Calculated properties

According to r2SCAN+rVV10, the reaction In-O + HCl → In-Cl + H-O of one molecule with one In-O bond in amorphous InGaZnO4 (at one 2.09 Å bond picked as typical, with the attacked In bonded to 5 O, and the leaving O to 1 Ga, 1 Zn and 1 In at angles of 102° and 137° to the bond, before the molecule comes) (remark: a learned potential made the glass) has an attacked-In Bader charge of 1.93 e and a Bader charge on the leaving O atom of -1.29 e.